First-principles data

gas-phase reaction HfEt4 + H2O → HfEt3(OH) + C2H6
functional: ωB97M-V//PBE0-D3(BJ)
remark: not checked against measurements
reaction enthalpy at 298 K: -198.6 kJ/mol
Gibbs energy of reaction at 298 K and 1 bar: -201 kJ/mol
Gibbs energy of reaction at 500 K and 1 bar: -204 kJ/mol
Gibbs energy of reaction at 700 K and 1 bar: -207 kJ/mol

a-Al2O3 with a surface OH coverage of 7.2 per nm², butylphosphonic acid adsorbed, cell footprint 1.11 nm²
functional: transition-state theory on ωB97M-V//r2SCAN+rVV10
remark: not checked against measurements; one patch of a glass that a learned potential made; the slab has a lower form
Arrhenius activation energy of molecular desorption (250 °C): 2.52 eV
log10 of the rate constant of molecular desorption in s⁻¹ (150 °C): -7.9
log10 of the rate constant of molecular desorption in s⁻¹ (250 °C): -2.1
log10 of the rate constant of molecular desorption in s⁻¹ (350 °C): 1.8
log10 of the rate constant of molecular desorption in s⁻¹ (450 °C): 4.6